Computed values

compound, symmetry, case, theory, result
Hf4MoC3N2, R-3m, -, r²SCAN, volume 12 Å³ per atom
NaPt3B, P6/mmm, (0001) face, RPBE, adsorption energy of H by RPBE -0.46 eV; adsorption energy of S by RPBE -1.513 eV; adsorption energy of H less that of S by RPBE 1.06 eV
BaIn, Cmcm, (110) face, r²SCAN, surface energy 0.6 J/m²
Al2V4O9, C2/c, -, r²SCAN+U, density 4.63 g/cm³; energy above competing phases 30 meV/atom
CoBeSi2P4, I-4, -, r²SCAN, largest atomic moment 2.06 μB; magnetisation 0.25 T
CuAs2, C2/c, -, r²SCAN, energy of formation 0.0 eV per atom
Ba4LaAu7F32, P1, -, r²SCAN, volume 17 Å³ per atom
InTaSe2, P-6m2, (0001) surface, r²SCAN, surface energy 0.2 J/m²